Compound & Symmetry & System & Functional & Remark & Result \\
\hline
c-BN & - & complex of substitutional Mg on the B site and a B vacancy (Mg_B–V_B) & PBE0 & Mg_B–v_B(-4) may not be converged; Mg_B–v_B can rearrange into a lower defect & (3-/4-) CTL above the VBM 5.43 eV \\
YInO3 & P63cm & Mg on Y's site, site 2a at 0 0 0 & DD-RSH-CAM & further charges may be stable & (2+/1+) CTL above the VBM 1.83 eV; (2+/1+) CTL below the CBM 2.94 eV; (1+/0) CTL above the VBM 1.87 eV; (1+/0) CTL below the CBM 2.90 eV; (0/1-) CTL above the VBM 2.01 eV; (0/1-) CTL below the CBM 2.76 eV \\
Ba₃Sb₂S₇ & C2/c & Sb vacancy (V_Sb), site 8f at 0.23 0.03 0.99 & r2SCAN+rVV10 with HSE06 band edges & further charges may be stable & (2+/1+) CTL above the VBM 0.11 eV; (2+/1+) CTL below the CBM 2.68 eV; (1+/1-) CTL above the VBM 1.38 eV; (1+/1-) CTL below the CBM 1.41 eV \\
GaN & - & complex of substitutional C on the Ga site and substitutional C on the N site (C_Ga–C_N) & r2SCAN & the host may rearrange around C_Ga–C_N(+4); C_Ga–C_N(+4) may not be converged; the host may rearrange around C_Ga–C_N(+3) & (4+/3+) CTL above the VBM 0.02 eV \\
BaSrAg2Te2F2 & P4mm & O on F's site & r2SCAN with HSE06 band edges & - & (0/1-) CTL above the VBM 0.07 eV; (0/1-) CTL below the CBM 2.22 eV \\
alpha-quartz-type GaAsO4 & P3121 & As on Ga's site & HSE06 & further charges may be stable & (2+/0) CTL above the VBM 2.75 eV; (2+/0) CTL below the CBM 2.66 eV \\
Sr2GaTaO6 & I4/m & Ti on Ta's site & HSE06 & - & (1-/2-) CTL above the VBM 4.66 eV; (1-/2-) CTL below the CBM 1.00 eV \\
PdTiO₄ & I4₁md & Ti vacancy (V_Ti) & HSE06 & - & (1+/0) CTL above the VBM 1.05 eV; (1+/0) CTL below the CBM 1.11 eV; (0/1-) CTL above the VBM 1.27 eV; (0/1-) CTL below the CBM 0.89 eV; (3-/4-) CTL above the VBM 1.37 eV; (3-/4-) CTL below the CBM 0.79 eV \\
RuAsSe & P2₁ & substitutional F on the Se site (F_Se), site 2a at 0.35 0.88 0.88 & r2SCAN with HSE06 band edges & - & (1+/0) CTL above the VBM 0.87 eV; (1+/0) CTL below the CBM 0.82 eV; (0/1-) CTL above the VBM 0.95 eV; (0/1-) CTL below the CBM 0.74 eV \\
BaMgBiF & P4/nmm & interstitial H atom (Hᵢ) & HSE06 & - & (1+/1-) CTL above the VBM 0.44 eV; (1+/1-) CTL below the CBM 1.06 eV \\
BaZn₂O₃ & Immm & substitutional K on the Ba site (K_Ba) & r2SCAN with HSE06 band edges & further charges may be stable & (0/1-) CTL above the VBM 0.20 eV; (0/1-) CTL below the CBM 2.95 eV \\
Sr₇GeN₆ & Pbcn & interstitial H atom (Hᵢ) & r2SCAN with HSE06 band edges & - & (1+/1-) CTL above the VBM 2.03 eV; (1+/1-) CTL below the CBM 0.13 eV \\
gamma-BiB3O6 & P21/c & Sn on Bi's site & HSE06 & - & (1+/0) CTL above the VBM 1.42 eV; (1+/0) CTL below the CBM 3.51 eV; (0/1-) CTL above the VBM 2.07 eV; (0/1-) CTL below the CBM 2.86 eV \\
ordered inverse spinel Zn₂TiO₄ & - & O interstitial (Oᵢ) & HSE06 & further charges may be stable & (2+/0) CTL above the VBM 0.59 eV; (2+/0) CTL below the CBM 3.57 eV; (0/2-) CTL above the VBM 2.92 eV; (0/2-) CTL below the CBM 1.24 eV \\
wurtzite ZnTe & - & substitutional N on the Te site (N_Te) & HSE06 & - & (0/1-) CTL above the VBM 0.09 eV; (0/1-) CTL below the CBM 2.26 eV \\
TbBi₂O₄Br & P4/mmm & Bi vacancy (V_Bi) & HSE06 & further charges may be stable; 4f levels left out & (2+/1+) CTL above the VBM 0.67 eV; (2+/1+) CTL below the CBM 1.60 eV; (1+/3-) CTL above the VBM 1.00 eV; (1+/3-) CTL below the CBM 1.28 eV \\
chalcopyrite ZnGeAs₂ & - & substitutional Sb on the Ge site (Sb_Ge) & DD-RSH-CAM & further charges may be stable & (1+/0) CTL above the VBM 1.17 eV; (1+/0) CTL below the CBM 0.00 eV \\
Ruddlesden-Popper Ba2ZrO4 & I4/mmm & O vacancy, site 4e at 0 0 0.16 & HSE06 & further charges may be stable & (2+/1+) CTL above the VBM 2.97 eV; (2+/1+) CTL below the CBM 1.63 eV; (1+/0) CTL above the VBM 4.10 eV; (1+/0) CTL below the CBM 0.50 eV \\
cubic Dy₂O₃ & - & substitutional N on the O site (N_O) & r2SCAN with HSE06 band edges & 4f levels left out & (3+/2+) CTL above the VBM 1.09 eV; (3+/2+) CTL below the CBM 4.39 eV; (0/1-) CTL above the VBM 2.41 eV; (0/1-) CTL below the CBM 3.08 eV \\
4H-SiC & P6₃mc & substitutional La on the Si site (La_Si), site 2a at 0 0 0 & DD-RSH-CAM & - & (2+/1+) CTL above the VBM 0.44 eV; (2+/1+) CTL below the CBM 2.92 eV; (1+/0) CTL above the VBM 0.71 eV; (1+/0) CTL below the CBM 2.65 eV; (0/1-) CTL above the VBM 1.28 eV; (0/1-) CTL below the CBM 2.07 eV \\
BaCaZnP₂ & Cmc2₁ & substitutional Li on the Ca site (Li_Ca) & HSE06 & - & (0/1-) CTL above the VBM 0.03 eV; (0/1-) CTL below the CBM 1.17 eV \\
KNdS₂ & R3̄m & S interstitial (Sᵢ) & r2SCAN+rVV10 with HSE06 band edges & further charges may be stable; 4f levels left out & (2+/0) CTL above the VBM 0.55 eV; (2+/0) CTL below the CBM 2.57 eV; (0/2-) CTL above the VBM 2.84 eV; (0/2-) CTL below the CBM 0.29 eV \\
MgO & - & complex of substitutional Al on the Mg site and substitutional B on the Mg site (Al_Mg–B_Mg) & PBE0 & Al_Mg–B_Mg(-1) has rearranged away from the named sites; Al_Mg–B_Mg(-3) can rearrange into a lower defect; Al_Mg–B_Mg(-3) has rearranged away from the named sites; the host may rearrange around Al_Mg–B_Mg(-3); some electrons of Al_Mg–B_Mg(-3) may be the host's own; Al_Mg–B_Mg can rearrange into a lower defect & (1-/3-) CTL above the VBM 6.71 eV \\
Ca3(BO3)2 & R-3c & Li on Ca's site & HSE06 & further charges may be stable & (0/1-) CTL above the VBM 0.79 eV; (0/1-) CTL below the CBM 5.96 eV \\